gas-phase dissociative ionization e⁻ + Rh(Me-amd)(cod) → Rh(Me-amd) + cod⁺ + 2 e⁻, Me-amd: N,N'-dimethylacetamidinato, cod: 1,5-cyclooctadiene; ωB97M-V//ωB97X-D3(BJ) (remark: not checked against measurements; a ground state's spin is unsure); thermochemical threshold Eth(0 K): 12.08 eV
the gas-phase dissociative ionization e⁻ + Si(SiH3)Cl → Si(SiH3)⁺ + Cl + 2 e⁻; CCSD(T)//ωB97X-D3(BJ) (remark: not checked against measurements); thermochemical threshold Eth(0 K): 11.92 eV
the gas-phase dissociative ionization e⁻ + MnCl → Mn + Cl⁺ + 2 e⁻; r2SCAN-D4//ωB97X-D3(BJ) (remark: not checked against measurements); thermochemical threshold Eth(0 K): 17.12 eV
gas-phase dissociative ionization e⁻ + Mn(MeCp)(CO)3 → Mn(CO)3⁺ + MeCp + 2 e⁻; r2SCAN-D4//ωB97X-D3(BJ) (remark: the double hybrid and the other functionals disagree); thermochemical threshold Eth(0 K): 12.10 eV